Calculated properties

## cubic perovskite cesium cadmium chloride
r2SCAN+rVV10 results
bulk modulus B: 38 GPa

## Nb6AlTe (Pm-3)
DFT-r2SCAN results
bulk modulus B: 172 GPa

## ErCuW2O8 (P-1, triclinic)
DFT-r2SCAN results
bulk modulus B: 103 GPa

## Mn5ON4 (Immm, orthorhombic)
DFT-r2SCAN results
bulk modulus B: 179 GPa

## Sr2AuO3 (Immm)
DFT-r2SCAN results
bulk modulus B: 97 GPa

## LaSc2O4 (Cmcm, orthorhombic)
DFT-r2SCAN results
bulk modulus B: 171 GPa

## Ho(SeO3)Cl (Pnma, orthorhombic)
DFT-r2SCAN results
bulk modulus B: 45 GPa

## V2FeRh (P4/mmm, tetragonal)
DFT-r2SCAN results
bulk modulus B: 165 GPa

## BaMgGa3 (I-4m2, tetragonal)
DFT-r2SCAN results
bulk modulus B: 47 GPa

## C28H28Br2Cd2N4O10 (P-1, triclinic)
r2SCAN+rVV10 results
bulk modulus B: 13 GPa

## YMg3Zn (P21/m, monoclinic)
DFT-r2SCAN results
bulk modulus B: 48 GPa

## La2YMgCo (P4/mmm, tetragonal)
DFT-r2SCAN results
bulk modulus B: 43 GPa